First-principles data

At the DFT (LDA) level, C5 Nb1 Si4 [P3m1] shows an electronic density of states near the Fermi level (within about 0.2 eV) of 0.339 states/eV per atom.

According to vdW-DF-cx, MgCrF6 [R-3] has an electronic density of states near the Fermi level (within about 0.2 eV) of 0.859 states/eV per atom, a spin polarisation of the electronic states near the Fermi level of 100 % and a maximum site-projected spin moment of 1.817 Bohr magnetons.

According to TPSS, Au2 Mn1 [Immm] has an electronic density of states near the Fermi level (within about 0.2 eV) of 0.325 states/eV per atom, a mean magnitude of the group velocity on the Fermi surface of 8.106 10⁵ m/s, a spin polarisation of the electronic states near the Fermi level of -7.52 % and a maximum site-projected spin moment of 3.928 Bohr magnetons. Measurements on Au2 Mn1 (CaC2 type, I4/mmm) find an ordered moment of 3 μB (for Mn).

According to WC, Ge2 Ir1 [Fm-3m] has an electronic density of states near the Fermi level (within about 0.2 eV) of 0.406 states/eV per atom and a mean magnitude of the group velocity on the Fermi surface of 7.255 10⁵ m/s.

At the DFT-r2SCAN level, antiperovskite Sc$_{3}$InN (-1% uniaxial strain along [111]) shows an electronic density of states near the Fermi level (within about 0.2 eV) of 0.471 states/eV per atom, an elastic strain energy of 1.189 meV per atom and a σ$_{uniaxial}$ (tensile > 0) of -2.199 GPa.

At the DFT-PBEsol level, La1 Nb2 O6 Sr1 [I-42m] shows an electronic density of states near the Fermi level (within about 0.2 eV) of 0.355 states/eV per atom.

According to TPSS, Ti4N [Cmmm] has an electronic density of states near the Fermi level (within about 0.2 eV) of 0.699 states/eV per atom.

At the MS1 level, YLaPdCu [F-43m] (on the lattice of YScPdCu) shows an electronic density of states near the Fermi level (within about 0.2 eV) of 0.659 states/eV per atom and a mean magnitude of the group velocity on the Fermi surface of 4.671 10⁵ m/s.

According to DFT-r2SCAN, Al1 O2 S1 Ti4 [P-6m2] has an electronic density of states near the Fermi level (within about 0.2 eV) of 0.582 states/eV per atom.

At the revTPSS level, V3Pd2 [I4/mmm] shows an electronic density of states near the Fermi level (within about 0.2 eV) of 0.908 states/eV per atom.

At the optPBE-vdW level, Sn3Se4Te2 [P3m1] shows an electronic density of states near the Fermi level (within about 0.2 eV) of 0.293 states/eV per atom.

According to DFT (LDA), Cu4 Sn1 [I4/m] has an electronic density of states near the Fermi level (within about 0.2 eV) of 0.260 states/eV per atom.

According to DFT-PBEsol, Sr2PdAgP2 [P-6m2] has an electronic density of states near the Fermi level (within about 0.2 eV) of 0.224 states/eV per atom, an isotropic shear modulus μ (Hill approximation) of 39.06 GPa, a Young's modulus (Voigt–Reuss–Hill average) of 99.47 GPa, a second-order elastic constant C$_{11}$ of 156.6 GPa, a second-order elastic constant C$_{12}$ of 73.53 GPa and a second-order elastic constant C$_{13}$ of 34.04 GPa.

At the DFT-r2SCAN level, LuAl2Si2 [P-3m1] shows an electronic density of states near the Fermi level (within about 0.2 eV) of 0.281 states/eV per atom.

At the DFT-HSE06 level, Cu2 V1 [Cmcm] shows an electronic density of states near the Fermi level (within about 0.2 eV) of 0.442 states/eV per atom.

According to DFT-PBEsol, D022 Pd$_{3}$In (-1% biaxial strain in the (110) plane) has an electronic density of states near the Fermi level (within about 0.2 eV) of 0.418 states/eV per atom, a mean magnitude of the group velocity on the Fermi surface of 6.271 10⁵ m/s, an elastic strain energy of 2.081 meV per atom and a mean in-plane stress σ$_{∥}$ (positive = tensile) of -2.171 GPa.

According to BLYP, Pt1 Ta7 [I4/mmm] has an electronic density of states near the Fermi level (within about 0.2 eV) of 0.741 states/eV per atom.

At the DFT-HSE06 level, Ni2 Si2 Sr1 [I4/mmm] shows an electronic density of states near the Fermi level (within about 0.2 eV) of 0.447 states/eV per atom.

At the DFT-PBEsol level, Ir1 La1 Rh1 [Imma] shows an electronic density of states near the Fermi level (within about 0.2 eV) of 0.546 states/eV per atom, an isotropic shear modulus μ (Hill approximation) of 59.89 GPa, a Young's modulus (Voigt–Reuss–Hill average) of 161.2 GPa, a Hill-averaged Poisson ratio of 0.346, a longitudinal sound speed in the polycrystalline material of 4.406 km/s and a transverse acoustic velocity v$_{T}$ in polycrystalline form of 2.139 km/s.

According to revTPSS, C2 Fe2 La1 [I4/mmm] (+3% biaxial strain in the (001) plane) has an electronic density of states near the Fermi level (within about 0.2 eV) of 0.577 states/eV per atom.

According to TPSS, NbSnS2Se2 [P-6m2] (at 0.5 GPa) has an electronic density of states near the Fermi level (within about 0.2 eV) of 0.583 states/eV per atom.

At the r²SCAN+D3(BJ) level, W2NbS3Se3 [Cm] shows an electronic density of states near the Fermi level (within about 0.2 eV) of 0.310 states/eV per atom.

At the AM05 level, ordered PbGe$_{0.6}$Si$_{0.4}$ [R3m] shows an electronic density of states near the Fermi level (within about 0.2 eV) of 0.408 states/eV per atom.

According to DFT-r2SCAN, B1 In4 Sb5 [Imm2] has an electronic density of states near the Fermi level (within about 0.2 eV) of 0.035 states/eV per atom.